DFT results

| compound | space group | case | theory | remark | formation energy [eV atom⁻¹] |
|---|---|---|---|---|---|
| Ti3PtAu2 | P4/mmm | - | r²SCAN | - | -0.54 |
| CoPdSn | #129 | - | GGA-PBEsol | - | -0.15 |
| As3La2Pd4Sb | #115 | - | r2SCAN+SOC | - | -0.97 |
| Zr3Hf2TiGe2P | Amm2 | Amm2 order with 33% unlike pairs | optPBE-vdW | doubtful: it includes the strain energy of another functional's geometry | -0.84 |
| GeHfNi | #129 | - | optB88-vdW | - | -0.66 |
| CuPbSe3Sn | #11 | - | DFT-LDA | doubtful: it includes the strain energy of another functional's geometry | -0.32 |
| Co2CuTi3 | #123 | - | GGA-PBEsol | - | -0.30 |
| AlMg3Pt4 | #139 | - | GGA-PBEsol | - | -0.90 |
| cubic perovskite BaBiO3 | - | - | rSCAN | doubtful: it includes the strain energy of another functional's geometry | -2.01 |
| CsTlTcFCl5 | P42mc | - | HSE | doubtful: it includes the strain energy of another functional's geometry | -1.29 |
| Co5PdTi6 | #71 | - | GGA-PBEsol | - | -0.40 |
| Ga3In3NSb5 | #25 | - | HSE | doubtful: it includes the strain energy of another functional's geometry | 0.20 |
| Au2Cu3NiIn2 | Amm2 | - | HSE | - | -0.08 |
| Cd2SSe3Sn | #8 | Cm atomic arrangement with 50% mixed pairs | HSE | - | -0.53 |
| WV2C | Cmcm | - | SCAN | doubtful: it includes the strain energy of another functional's geometry | -0.27 |
| In2Se | #194 | - | WC | doubtful: it includes the strain energy of another functional's geometry | -0.31 |